Relaxed structures from a DFT study of interstitial H at the perfect screw dislocation in SiC (F-43m)

They can include metastable forms and reference structures, such as a clean host or a free molecule. Learned potentials proposed many of the starting structures, and made any amorphous part.

The defect in the dipole's cell (C288HSi288, net moment 1 μB), relaxed in r2SCAN:
577
Lattice="16.3671 -15.1168 1.5399 15.8743 15.1168 -1.5401 0 0 12.3218" pbc="T T T"
Si 23.152 7.871 -0.745
C 10.64 7.191 -0.572
C 21.359 7.277 -0.588
Si 10.642 5.306 -0.52
Si 12.422 7.831 -0.465
Si 19.55 10.427 -0.459
C 14.235 4.707 -0.382
C 19.581 4.758 -0.435
Si 16.01 5.357 -0.376
C 16 7.243 -0.41
Si 17.779 7.891 -0.438
C 12.419 9.716 -0.438
C 17.771 9.78 -0.398
Si 14.193 10.365 -0.366
Si 14.262 2.82 -0.272
C 14.174 12.251 -0.256
Si 15.937 12.91 -0.224
C 10.922 -0.394 0.048
Si 26.061 0.255 -0.022
Si 31.337 0.306 0.015
C 15.879 14.796 -0.03
Si 4.423 0.369 0.068
Si 23.047 0.452 0.165
C 19.767 -2.812 0.311
Si 10.876 -2.282 0.296
C 4.374 2.249 0.298
Si 27.693 2.789 0.336
Si 21.538 -2.159 0.367
C 25.918 2.129 0.442
C 9.127 -2.991 0.524
Si 6.147 2.868 0.503
Si 9.094 -4.819 0.602
C 6.143 4.754 0.582
C 23.402 -5.346 0.667
Si 24.062 5.348 0.7
C 24.064 7.234 0.742
C 7.284 -5.362 0.843
Si 7.938 5.338 0.815
C 7.944 7.226 0.77
Si 25.194 -4.758 0.921
C 22.256 4.796 0.932
Si 9.741 7.819 0.93
C 25.183 -2.862 1.012
Si 22.256 2.941 1.022
Si 20.461 7.911 0.989
C 20.459 9.801 1.035
Si 5.423 -2.136 1.144
C 8.271 -0.462 1.121
C 9.805 2.143 1.074
C 11.553 4.681 1.065
Si 13.331 5.325 1.132
Si 18.683 5.384 1.113
C 13.323 7.211 1.093
C 18.678 7.271 1.085
Si 15.1 7.86 1.13
Si 11.523 10.335 1.093
C 3.651 -2.798 1.201
Si 26.963 -2.262 1.225
C 20.494 2.25 1.223
Si 11.576 2.794 1.177
C 16.907 4.736 1.174
C 15.092 9.746 1.166
Si 16.866 10.397 1.168
C 15.163 2.193 1.306
Si 16.929 2.849 1.282
C 16.84 12.284 1.281
C 26.899 -0.381 1.505
C 18.739 -0.293 1.538
Si 1.753 0.34 1.548
Si 9.947 0.265 1.461
Si 15.222 0.306 1.509
Si 20.473 0.356 1.462
C 13.471 -0.352 1.555
C 5.319 -0.256 1.575
Si 28.676 0.278 1.564
C 15.41 -12.923 1.749
Si 13.517 -2.237 1.746
Si 17.176 -12.267 1.772
C 17.08 -2.835 1.767
Si 18.844 -2.177 1.783
C 28.61 2.162 1.817
Si 3.475 2.875 1.84
C 17.155 -10.38 1.878
Si 13.577 -9.793 1.918
Si 18.93 -9.734 1.94
Si 15.346 -7.258 1.919
C 15.335 -5.371 1.882
Si 17.11 -4.721 1.881
C 11.754 -2.889 1.852
C 11.796 -10.437 1.986
C 13.567 -7.905 1.956
C 18.926 -7.846 1.966
C 20.706 -5.316 2.015
Si 11.764 -4.774 1.958
C 22.504 -2.786 2.048
Si 8.181 -2.249 2.01
Si 9.984 -7.286 2.123
Si 20.709 -7.207 2.063
C 9.985 -5.407 2.122
Si 22.498 -4.693 2.143
Si 6.999 0.444 2.105
C 7.053 2.308 2.096
Si 24.979 2.82 2.121
C 24.98 4.706 2.171
Si 23.154 7.883 2.336
Si 6.377 -4.694 2.445
C 8.859 4.694 2.428
C 26.114 -5.424 2.471
C 6.386 -2.793 2.539
C 23.171 2.354 2.538
Si 8.86 2.803 2.494
Si 21.355 5.408 2.509
C 10.642 7.193 2.512
C 21.359 7.287 2.497
Si 24.303 -2.254 2.577
Si 23.073 0.487 2.556
C 19.579 4.765 2.646
Si 10.647 5.309 2.562
Si 12.423 7.83 2.617
Si 17.777 7.89 2.643
C 12.42 9.715 2.645
Si 19.548 10.422 2.621
C 27.886 -2.898 2.742
C 14.231 4.702 2.7
Si 16.007 5.354 2.705
C 15.999 7.241 2.671
C 17.769 9.777 2.683
Si 14.194 10.365 2.716
Si 2.73 -2.175 2.806
Si 29.648 -2.24 2.844
C 12.48 2.159 2.782
C 17.825 2.227 2.843
Si 14.254 2.814 2.81
Si 19.59 2.88 2.756
C 14.175 12.251 2.826
Si 15.938 12.911 2.859
C 29.611 -0.354 3.043
C 21.408 -0.253 3.04
Si 12.533 0.278 3.045
Si 17.859 0.34 3.041
C 10.73 -0.376 3.133
C 2.634 -0.292 3.054
C 16.117 -0.322 3.077
Si 26.073 0.27 3.146
Si 31.357 0.306 3.084
Si 4.367 0.36 3.139
C 15.882 14.797 3.055
C 18.077 -12.891 3.29
Si 14.506 -12.3 3.326
C 14.417 -2.867 3.303
Si 16.177 -2.208 3.271
C 14.48 -10.412 3.434
Si 16.256 -9.762 3.428
C 18.015 -5.338 3.448
Si 14.438 -4.752 3.414
C 19.766 -2.799 3.389
Si 10.834 -2.252 3.376
Si 21.537 -2.134 3.447
C 4.373 2.25 3.378
Si 27.702 2.796 3.421
C 19.828 -10.358 3.488
C 16.246 -7.874 3.46
Si 12.67 -7.284 3.514
Si 18.025 -7.227 3.489
C 12.665 -5.4 3.484
Si 19.795 -4.692 3.509
C 24.385 -0.454 3.468
C 25.93 2.148 3.529
Si 10.896 -9.803 3.572
Si 21.608 -9.727 3.627
C 10.89 -7.922 3.619
C 21.608 -7.846 3.636
C 9.046 -2.819 3.6
Si 6.137 2.923 3.594
C 23.407 -5.365 3.743
Si 9.065 -4.742 3.68
C 6.139 4.782 3.669
Si 23.401 -7.25 3.794
Si 24.054 5.349 3.781
C 24.061 7.236 3.82
C 7.279 -5.342 3.924
Si 7.942 5.342 3.897
C 7.945 7.227 3.852
Si 25.22 -4.824 3.982
C 22.252 4.785 4.018
Si 9.742 7.817 4.02
C 25.253 -2.992 4.054
Si 22.254 2.909 4.096
C 11.547 4.672 4.149
Si 20.456 7.912 4.072
C 20.452 9.796 4.119
Si 5.423 -2.157 4.223
C 9.786 2.116 4.178
Si 13.329 5.32 4.215
Si 18.68 5.385 4.195
C 13.321 7.208 4.175
C 18.676 7.271 4.167
Si 15.1 7.859 4.212
C 15.092 9.746 4.248
Si 11.524 10.331 4.179
Si 16.868 10.398 4.25
C 3.65 -2.808 4.28
Si 27.005 -2.286 4.292
C 20.486 2.257 4.299
Si 11.566 2.779 4.266
C 16.906 4.737 4.255
C 15.162 2.193 4.384
Si 16.926 2.851 4.362
C 16.843 12.286 4.362
C 27.047 -0.396 4.549
Si 20.507 0.371 4.524
C 13.467 -0.355 4.605
C 5.26 -0.29 4.633
C 18.755 -0.285 4.612
Si 1.758 0.34 4.639
Si 15.215 0.305 4.573
Si 28.746 0.275 4.631
Si 6.98 0.418 4.622
Si 9.901 0.24 4.72
C 15.415 -12.924 4.828
C 17.081 -2.832 4.849
Si 13.512 -2.24 4.816
Si 17.18 -12.268 4.851
C 11.749 -2.895 4.91
Si 18.845 -2.17 4.863
C 28.623 2.16 4.894
Si 3.476 2.876 4.924
C 17.156 -10.381 4.959
Si 13.579 -9.79 5.001
Si 18.931 -9.736 5.02
C 13.569 -7.903 5.039
C 18.923 -7.851 5.046
Si 15.347 -7.256 5.001
C 15.336 -5.369 4.965
Si 11.762 -4.777 5.027
Si 17.11 -4.719 4.962
C 11.8 -10.432 5.069
Si 20.706 -7.217 5.141
C 20.699 -5.331 5.091
C 22.487 -2.828 5.1
Si 9.982 -7.287 5.186
C 9.982 -5.407 5.172
Si 22.488 -4.717 5.212
C 24.379 -0.469 5.161
C 7.043 2.24 5.155
Si 24.959 2.802 5.183
C 24.967 4.696 5.248
Si 8.174 -2.3 5.268
Si 23.151 7.875 5.418
Si 6.366 -4.707 5.535
Si 24.297 -2.312 5.467
C 8.85 4.689 5.508
C 26.114 -5.428 5.564
C 6.367 -2.82 5.642
C 8.264 -0.471 5.608
C 23.152 2.27 5.586
Si 8.84 2.796 5.573
Si 10.643 5.305 5.645
Si 21.352 5.411 5.583
C 10.641 7.189 5.596
C 21.356 7.286 5.577
C 19.577 4.765 5.728
Si 12.423 7.829 5.699
Si 17.779 7.892 5.725
C 12.419 9.713 5.728
Si 19.55 10.427 5.704
C 27.889 -2.904 5.83
Si 19.589 2.88 5.832
C 14.235 4.707 5.782
Si 16.01 5.357 5.787
C 16 7.244 5.754
C 17.77 9.78 5.766
Si 14.193 10.364 5.798
Si 2.735 -2.169 5.888
Si 29.649 -2.243 5.93
C 12.499 2.163 5.864
C 17.823 2.227 5.924
Si 14.262 2.821 5.891
C 14.175 12.249 5.909
Si 15.937 12.909 5.941
Si 26.035 0.238 6.038
C 29.62 -0.357 6.135
C 2.664 -0.285 6.142
C 21.347 -0.306 6.097
Si 12.616 0.278 6.124
Si 17.856 0.34 6.113
Si 23.046 0.451 6.056
C 15.882 14.795 6.136
C 10.922 -0.393 6.21
C 16.104 -0.321 6.156
Si 31.359 0.306 6.174
Si 4.425 0.37 6.23
C 18.078 -12.891 6.372
Si 14.513 -12.297 6.406
C 14.408 -2.862 6.383
Si 16.173 -2.207 6.351
C 14.483 -10.411 6.514
Si 16.257 -9.762 6.508
C 16.246 -7.876 6.541
C 18.013 -5.343 6.527
Si 14.433 -4.749 6.495
C 19.762 -2.815 6.466
Si 10.877 -2.281 6.458
Si 21.533 -2.169 6.512
C 4.375 2.25 6.459
Si 27.687 2.778 6.489
C 19.829 -10.357 6.57
Si 12.665 -7.282 6.595
Si 18.024 -7.23 6.569
C 12.657 -5.395 6.565
Si 19.792 -4.702 6.587
C 25.901 2.114 6.582
Si 10.886 -9.804 6.652
Si 21.607 -9.721 6.718
C 10.88 -7.913 6.699
C 21.607 -7.841 6.72
C 9.127 -2.99 6.685
Si 6.148 2.869 6.665
C 6.143 4.755 6.744
C 23.403 -5.356 6.82
Si 9.094 -4.817 6.764
Si 23.402 -7.244 6.875
Si 24.06 5.349 6.86
C 7.942 7.229 6.932
C 24.063 7.235 6.903
C 7.283 -5.359 7.004
Si 25.199 -4.772 7.047
Si 7.938 5.34 6.976
C 25.198 -2.883 7.09
C 22.255 4.792 7.086
Si 9.736 7.832 7.092
C 9.805 2.144 7.237
Si 22.254 2.934 7.161
C 11.552 4.683 7.229
C 18.679 7.272 7.249
Si 20.461 7.911 7.154
C 20.459 9.801 7.2
Si 5.422 -2.135 7.307
C 8.271 -0.462 7.283
Si 11.576 2.795 7.34
C 16.908 4.737 7.337
Si 13.331 5.326 7.296
Si 18.683 5.385 7.277
C 13.322 7.213 7.257
Si 15.1 7.86 7.294
C 15.09 9.746 7.33
Si 11.516 10.344 7.253
Si 16.865 10.397 7.332
C 3.65 -2.798 7.364
Si 26.975 -2.263 7.356
C 20.492 2.248 7.374
Si 16.93 2.85 7.446
C 16.838 12.283 7.446
C 15.164 2.193 7.469
C 26.931 -0.383 7.579
Si 9.947 0.266 7.623
Si 20.472 0.355 7.6
C 13.471 -0.352 7.719
C 5.319 -0.255 7.738
C 18.742 -0.295 7.694
Si 1.754 0.339 7.712
Si 15.222 0.307 7.674
Si 28.692 0.275 7.688
C 15.416 -12.923 7.91
Si 17.18 -12.266 7.933
C 17.082 -2.835 7.928
Si 13.518 -2.237 7.909
Si 18.848 -2.179 7.943
C 17.156 -10.38 8.04
C 15.335 -5.372 8.043
Si 17.11 -4.722 8.041
C 11.754 -2.889 8.014
C 28.607 2.158 7.971
Si 3.476 2.876 8.002
C 11.791 -10.444 8.144
Si 13.574 -9.796 8.078
Si 18.931 -9.734 8.101
C 13.566 -7.907 8.116
C 18.924 -7.848 8.127
Si 15.345 -7.259 8.08
Si 11.764 -4.774 8.119
Si 20.707 -7.211 8.223
C 20.702 -5.324 8.172
C 22.498 -2.811 8.182
Si 8.181 -2.249 8.172
Si 9.983 -7.286 8.284
C 9.985 -5.407 8.283
Si 22.492 -4.706 8.294
Si 6.999 0.445 8.268
C 7.054 2.309 8.258
Si 24.979 2.805 8.262
C 24.978 4.696 8.326
Si 23.052 0.486 8.516
Si 23.155 7.878 8.498
C 26.102 -5.403 8.63
Si 6.377 -4.694 8.608
Si 24.305 -2.289 8.604
C 8.858 4.698 8.59
C 6.386 -2.793 8.702
C 23.174 2.323 8.661
Si 8.859 2.805 8.655
Si 10.645 5.316 8.724
Si 21.362 5.393 8.672
C 10.637 7.207 8.675
C 21.362 7.277 8.66
C 19.583 4.759 8.808
C 15.999 7.241 8.833
Si 12.42 7.838 8.778
Si 17.777 7.889 8.805
C 12.412 9.724 8.807
C 17.769 9.776 8.845
Si 19.548 10.421 8.784
C 27.87 -2.889 8.9
C 24.461 -0.497 8.907
C 12.481 2.159 8.943
Si 19.599 2.874 8.916
C 14.231 4.702 8.861
Si 16.007 5.354 8.867
Si 14.188 10.369 8.878
Si 2.728 -2.175 8.97
Si 29.636 -2.238 9.005
C 17.832 2.225 9.005
Si 14.255 2.814 8.972
C 14.163 12.256 8.989
Si 15.929 12.911 9.022
C 29.591 -0.352 9.2
C 2.631 -0.292 9.219
C 16.126 -0.322 9.24
C 21.441 -0.259 9.164
Si 12.533 0.278 9.207
Si 17.873 0.338 9.205
Si 26.086 0.265 9.21
Si 31.345 0.306 9.246
C 15.868 14.797 9.22
C 10.73 -0.377 9.295
Si 4.366 0.36 9.302
Si 16.182 -2.208 9.433
C 18.078 -12.891 9.452
Si 14.504 -12.301 9.484
C 14.42 -2.867 9.464
C 19.78 -2.798 9.547
Si 10.834 -2.253 9.538
C 4.372 2.251 9.54
C 14.478 -10.413 9.594
C 19.829 -10.357 9.649
Si 16.255 -9.762 9.588
C 16.245 -7.874 9.621
C 12.666 -5.402 9.645
C 18.017 -5.338 9.608
Si 14.439 -4.752 9.575
Si 21.561 -2.14 9.594
Si 27.692 2.789 9.578
Si 10.892 -9.809 9.731
Si 12.669 -7.286 9.675
Si 18.025 -7.227 9.65
Si 19.799 -4.692 9.669
C 25.918 2.13 9.676
Si 21.608 -9.725 9.788
C 10.889 -7.927 9.778
C 21.608 -7.843 9.797
Si 9.065 -4.744 9.841
C 9.046 -2.82 9.761
Si 6.137 2.925 9.755
C 6.139 4.785 9.831
C 23.402 -5.356 9.903
Si 24.059 5.335 9.941
Si 23.4 -7.242 9.955
C 7.943 7.236 10.014
C 24.062 7.226 9.98
C 7.279 -5.346 10.086
Si 25.204 -4.784 10.141
Si 7.941 5.348 10.058
C 25.214 -2.929 10.205
C 22.264 4.75 10.178
Si 9.735 7.837 10.182
Si 20.458 7.906 10.232
C 9.785 2.117 10.338
Si 22.272 2.861 10.27
C 11.546 4.674 10.308
C 13.321 7.211 10.334
C 18.677 7.267 10.328
C 20.453 9.792 10.28
Si 11.514 10.346 10.342
C 3.65 -2.809 10.442
Si 26.977 -2.266 10.449
Si 5.423 -2.157 10.384
Si 11.566 2.78 10.426
C 16.908 4.735 10.416
Si 13.328 5.322 10.375
Si 18.683 5.381 10.356
Si 15.1 7.86 10.372
C 15.091 9.747 10.407
Si 16.867 10.399 10.41
C 15.165 2.192 10.545
C 20.499 2.244 10.46
Si 16.931 2.849 10.523
C 16.841 12.286 10.521
C 26.984 -0.381 10.705
H 24.34 -0.228 10.729
Si 15.22 0.305 10.734
Si 20.553 0.365 10.687
C 13.47 -0.355 10.766
C 5.26 -0.29 10.794
C 18.787 -0.287 10.772
Si 1.75 0.339 10.802
Si 28.709 0.276 10.786
Si 6.98 0.418 10.783
Si 9.9 0.241 10.881
C 15.41 -12.924 10.988
Si 17.177 -12.268 11.012
C 17.089 -2.831 11.01
Si 13.514 -2.241 10.976
Si 18.858 -2.172 11.023
C 17.155 -10.381 11.119
C 15.337 -5.369 11.126
Si 17.113 -4.719 11.123
C 11.75 -2.896 11.07
C 28.614 2.162 11.055
Si 3.474 2.876 11.085
C 11.796 -10.438 11.228
Si 13.576 -9.792 11.161
Si 18.931 -9.735 11.181
C 13.568 -7.905 11.199
C 18.924 -7.849 11.207
Si 15.346 -7.257 11.162
Si 11.762 -4.779 11.187
Si 9.982 -7.291 11.346
Si 20.707 -7.213 11.302
C 9.982 -5.411 11.332
C 20.702 -5.325 11.254
C 22.494 -2.81 11.273
C 7.043 2.24 11.316
Si 22.49 -4.703 11.376
Si 8.174 -2.301 11.428
Si 24.961 2.783 11.36
C 24.97 4.684 11.411
C 26.099 -5.395 11.731
Si 6.366 -4.709 11.695
Si 24.299 -2.302 11.696
Si 8.839 2.797 11.733
C 8.85 4.69 11.668
Si 21.358 5.398 11.741
C 6.367 -2.821 11.803
C 8.263 -0.471 11.768
C 24.429 -0.473 11.81
C 23.162 2.232 11.793
C 27.864 -2.888 11.997
Si 2.734 -2.169 12.047
C 12.499 2.162 12.023
Si 19.597 2.872 11.995
Si 29.631 -2.238 12.094
C 17.829 2.224 12.084
C 29.581 -0.353 12.304
C 2.661 -0.286 12.302
C 16.112 -0.321 12.314
C 21.367 -0.299 12.293
Si 12.616 0.277 12.283
Si 17.869 0.337 12.272
C 18.074 -12.891 12.533
C 14.41 -2.862 12.543
Si 16.176 -2.207 12.51
Si 14.506 -12.298 12.566
C 14.481 -10.412 12.674
C 19.828 -10.356 12.731
Si 16.256 -9.762 12.669
C 16.246 -7.875 12.702
Si 18.025 -7.228 12.731
C 12.657 -5.396 12.725
C 18.015 -5.342 12.689
Si 14.434 -4.749 12.655
Si 10.887 -9.808 12.813
Si 12.665 -7.283 12.755
Si 19.794 -4.698 12.751
Si 21.607 -9.719 12.879
C 10.88 -7.916 12.86
C 21.608 -7.837 12.882
Si 23.401 -7.238 13.039
